Calculations on the reaction C (second layer) + Si (top layer) → C (top layer) + Si (second layer) (direct exchange between the top two layers; the two bonded atoms swap places directly, with no adatom or vacancy to help) on clean silicon (001) 2×1 surface under an equibiaxial in-plane strain of +1.5% (surface supercell of 2.44 nm²) with HSE06-D3(BJ)//r2SCAN+rVV10 (remark: not checked against measurements; its electronic state is in doubt; the reference surface relaxed to a lower form) yield a reaction energy of -0.56 eV.
Calculations on a single Ta adatom on β-Si3N4(10-10) with 4.5 NH2 and 4.5 NH per nm² (adsorbed without reacting with the surface) with PBEsol (remark: the same calculation in r2SCAN+rVV10 missed its lab check) yield a binding energy against the free atom (positive if bound) of 2.03 eV.
With a mean-field microkinetic model on r2SCAN+rVV10//rev-vdW-DF2 (worse than guessing on published processes), we obtain for thermal ALD of iridium on Ir(111) with Ir(CH2CHCH2)(CO)3 as the precursor, followed by O3 and then H2 (doses: 10 Pa for 2 s then 100 Pa for 10 s then 100 Pa for 10 s, with 5 s purges) (remark: this model missed its lab check; the model has no sink for the precursor's carbon, so any that stays limits growth; self-limited growth) a net Ir growth per cycle (100 °C) of 2.2 atoms/nm².
With RPBE//rev-vdW-DF2, we obtain for the reaction SiH4* → SiH3* + H* on Ru/Si-terminated CsCl-type RuSi(110) precovered with 6.2 CO per nm² (0.97 nm² cell) (remark: it may split as it lands) an activation barrier from the adsorbed reactant of 0.66 eV.
With ωB97M-V/SMD//B3LYP-D4 with no outer waters, we obtain for the aqueous conversion of [Ge(H3SiO4)2(OH)4]²⁻ (octahedral, singlet, ligand bound by 2 O, protonated at O ×6) to [Ge(H2SiO4)(H3SiO4)(OH)3]²⁻ (trigonal bipyramidal, singlet, ligand bound by 2 O, protonated at O ×5) (balanced by liquid water; ligand, in any protonation state: silicate) (remark: not checked against measurements) a standard Gibbs energy change at 25 °C of -1.1 kJ/mol.
With HISS + transition-state theory with a kT/h prefactor, we obtain for a regular Hf-O bond near the interface of amorphous-SiO2-supported orthorhombic HfO2(100) (0.6 Å into the orthorhombic HfO2 from interface 1, total charge 0, reaction: Hf-O + H2 → Hf-H + H-O) (remark: one path at one site in one model; not checked against measurements) a log10 of the zero-point-corrected forward rate per second (at 125 °C) of -8.7, a log10 of the zero-point-corrected forward rate per second (at 400 °C) of 0.4, a log10 of the zero-point-corrected reverse rate per second (at 125 °C) of 2.1 and a log10 of the zero-point-corrected reverse rate per second (at 400 °C) of 6.8.
With HSE06 on r2SCAN geometries, we obtain for a Zn atom (neighbours O at 1.93, 1.93 and 2.08 Å; nearest metal Zn at 2.64 Å; 1.68 Å from the defect) with the most spin in its sphere at an O vacancy with one H 2.3 Å away (charge 0; as H on metal; the missing O was bonded to 1 In and 3 Zn; the metals nearest to the vacant site are Zn at 1.7 Å, Zn at 1.8 Å, Zn at 1.8 Å, In at 2.3 Å and Ga at 3.6 Å) in amorphous 1:1:4 indium-gallium-zinc oxide (remark: a learned potential made the glass; it may ionize in a larger cell; this form is never the stable one in HSE06) a net s spin on the atom (in its PAW sphere) of 0.050 electrons, a net p spin on the atom (in its PAW sphere) of 0.062 electrons and a net d spin on the atom (in its PAW sphere) of 0.013 electrons.
With HSE06 on r2SCAN geometries, we obtain for an O atom (bonded to 1 In, 2 Ga and 1 Zn at 1.95 to 2.28 Å) in amorphous 2:3:1 indium-gallium-zinc oxide (non-defective cell, melt-quench realization 4) (remark: such values missed their lab check; a learned potential made the glass) a quadrupole coupling C_Q of ¹⁷O of -1.80 MHz.
With HSE06, we obtain for a regular carbon-carbon bond close to the polar-face 4H-SiC/SiO2 interface in model 4 (1.1 Å into the 4H-SiC from interface 1, the Si face, (0001), of 4H-SiC against SiO2, total charge 0, reaction: C-C + H2S → C-SH + H-C) (remark: one path at one site in one model; an end point may not be fully relaxed; the path dips below its end; not checked against measurements) an energy of the final state relative to the neutral site alone and H2S in the gas of 3.07 eV.
Calculations on hydroxylated wurtzite ZnO(10-10) with 3.0 terminal OH, 3.0 bridging OH and 3.0 H2O per nm², with MoF6 adsorbed (not dissociated, surface concentration 0.75E14 cm-2) with r2SCAN+rVV10 (remark: at best metastable, as a reacted form is lower in r2SCAN+rVV10; a bond of the surface opens) yield a net Bader charge on the adsorbate of -0.76 e and a vacuum level shift on adsorption of 1.25 eV.
Calculations on an O atom (bonded to 2 In and 2 Zn; 2.79 Å from the defect) at an O vacancy with one H 3.7 Å away (charge +1; as H on metal; the missing O was bonded to 3 In and 2 Zn; the metals nearest to the vacant site are Zn at 2.2 Å, In at 2.2 Å, In at 2.3 Å, In at 2.5 Å and Zn at 2.5 Å) in amorphous 2:1:3 indium-gallium-zinc oxide with LAK on r2SCAN geometries (remark: such values missed their lab check; a learned potential made the glass) yield a quadrupole coupling C_Q of ¹⁷O of -3.15 MHz.
With transition-state theory on HSE06-D3(BJ) on r2SCAN+rVV10 geometries, we obtain for one Cl atom on free-standing monolayer h-BN with a four-atom hole (one N and its three neighbours) whose 6 rim atoms each carry one H (remark: not checked against measurements; the atom probably desorbs more easily than it passes; rough, by a factor of ten or more; no tunnelling) a log10 of the rate of crossing the barrier through the sheet in s⁻¹ (from where it lands, 25 °C) of -11.6 and a log10 of the rate of crossing the barrier through the sheet in s⁻¹ (from where it lands, 400 °C) of 1.3.